1. ordered Ag2ZnSiSe3.5S0.5 [P1, triclinic]: DFT-HSE06 (remark: doubtful: it includes the strain energy of another functional's geometry) energy of mixing from Ag2ZnSiS4 and Ag2ZnSiSe4 in the Pc structure 0.515 meV/atom